crystal & space group & system & theory & remark & result \\
\hline
Mg-In compound MgIn8 & - & slab model of the (001) surface, around 10 Å in thickness & r2SCAN meta-GGA & doubtful & electronic density of states near the Fermi level (within about 0.2 eV) 0.361 states/eV per atom \\
V-Ir-Zn compound V2Ir3Zn & No. 123 & (101) slab, 10.7 Å slab & HSE06 hybrid DFT & - & electronic density of states near the Fermi level (within about 0.2 eV) 0.453 states/eV per atom \\
GdTaO4 & P2/c & Ti substituting for Ta, 25% Ti & HSE06 hybrid DFT & - & calculated largest energy gap near the Fermi level 4.375 eV; calculated occupied-unoccupied gap 0.279 eV; net magnetic moment of the simulation cell (spin only) 27 μ_B; max. atomic spin moment m_s 6.935 μ_B \\
Pb6S5Se & Pmmm & neutral S vacancy (site 1 of 3), 24-atom cell & HISS+SOC & - & calculated occupied-unoccupied gap 0.000 eV \\
SrSnS2 & P21/m & (010) surface, 8.3 Å film & DFT (PBEsol) & - & IP 4.5 eV \\
CoNiCu3Al5 & P4mm & (110) surface, 6.2 Å film & PBEsol+DMFT & - & maximum dynamically screened moment of a d shell in the paramagnetic state 0.466 μ_B; maximum equal-time d-shell moment 1.421 μ_B; quasiparticle mass enhancement 1.437 \\
CaMnAsH & P4/nmm & - & SevenNet-l3i5 (machine-learned potential) & without LO-TO splitting & top zone-centre optical mode 932 cm⁻¹ \\
BeTl2GeTe4 & No. 121 & (001) slab, 6.5 Å slab & HSEsol & - & calculated band-gap energy 0.7 eV \\
La6Ir2PtNi & R3 & neutral Ir vacancy (next to 6 La and 1 Ni), 30-atom cell, from the pure elements & optPBE-vdW & doubtful: it includes the strain energy of another functional's geometry & energy of formation 2.0 eV \\
In3Ga2AlAs6 (indium gallium aluminum arsenide) & No. 25 & point defect Ge_Ga, 1 out of 4 & r2SCAN meta-GGA & - & unit cell dimension a 4.194 Å; lattice parameter b 12.51 Å; cell parameter along the c axis 5.907 Å; mean dopant–neighbour distance over the 4 closest atoms 2.528 Å; relative change in volume per atom 1.298 % \\
Ca-Pt-Ga-Sn compound Ca2Pt2GaSn3 & No. 8 & (010) slab, 10.9 Å slab & DFT (PBEsol) & - & specific surface energy 1.0 J/m² \\
K2NaSbO4 & No. 82 & neutral point defect V_K (site 2 of 2), 32-atom simulation cell & r2SCAN meta-GGA & - & net magnetic moment of the simulation cell (spin only) 1 μ_B; max. atomic spin moment m_s 0.079 μ_B \\
La-Ag-Zn compound LaAg2Zn & No. 166 & - & OFR2 & - & electronic density of states near the Fermi level (within about 0.2 eV) 0.727 states/eV per atom; mean Fermi speed 4.704 10⁵ m/s \\
Ca3Hf2SnN6 (calcium hafnium tin nitride) & No. 12 & - & vdW-DF & - & mean atomic volume 14 Å³/atom \\
SrVO3 & P21/m & (010) surface, 5.9 Å film & r2SCAN meta-GGA & - & IP 3.3 eV \\
Na2LiPSe4 & No. 82 & (100) slab, 14.2 Å slab & PBEsol+D3(BJ) & doubtful: it includes the strain energy of another functional's geometry & specific surface energy 0.4 J/m² \\
Mn5Te4 (manganese telluride) & No. 87 & - & r2SCAN meta-GGA & - & electronic density of states near the Fermi level (within about 0.4 eV) 0.735 states/eV per atom; spin polarisation near the Fermi level -1.50 %; max. atomic spin moment m_s 3.256 μ_B \\
Nb2VC2 (niobium vanadium carbide) & - & slab model of the (001) surface, around 11 Å in thickness, indices relative to the ordered structure's axes & optB88-vdW & - & electronic density of states near the Fermi level (within about 0.2 eV) 0.675 states/eV per atom \\
Mg2HfZn3 & - & (101) film, about 12 Å thick ({310} on the underlying cubic axes), with Li for the outermost Mg & HSE06 hybrid DFT & - & electronic density of states near the Fermi level (within about 0.2 eV) 0.411 states/eV per atom \\
Ge6C & No. 12 & point defect P_Ge (site 5 of 6), 1 out of 24 & r2SCAN meta-GGA & - & electronic density of states near the Fermi level (within about 0.4 eV) 0.093 states/eV per atom \\
TiTeSe4O12 & No. 2 & - & r2SCAN meta-GGA & - & mean atomic volume 15 Å³/atom \\
Hf-Zn compound Hf5Zn & No. 123 & (110) slab, 8.9 Å slab & MACE-MPA-0 (machine-learned potential) & - & specific surface energy 1.6 J/m² \\
Ga5Al2As5Sb2 & No. 8 & neutral point defect V_Sb (next to 3 Al and 1 Ga), 42-atom supercell, elemental reference states & r2SCAN+D3(BJ) & doubtful & energy of formation 2.8 eV \\
Tl2Pt2O7 & Fd-3m & In substituting for Tl, 1 in 8 & WC & doubtful: it includes the strain energy of another functional's geometry & substitution energy E_sub -2.1 eV \\